Calculated properties

| Formula | System | Functional | Zero-point vibrational energy (ZPVE) correction to the barrier height, measured from the adsorbed state [eV] | Zero-point vibrational energy (ZPVE) correction to the TS energy, relative to the separated reactants [eV] | Zero-point energy correction to the adsorption energy before reaction [eV] | Change in zero-point energy from the separated reactants to the product [eV] |
|---|---|---|---|---|---|---|
| clean (110) face of GaSb | reaction GaCl3(g) → GaCl2* + Cl* (dissociative adsorption; GaCl2 goes to the Sb atom and Cl to the Ga atom) at two bonded surface atoms (bare Ga and bare Sb), surface cell area 1.58 nm² | r2SCAN+rVV10 | -0.01 | 0.01 | 0.02 | 0.01 |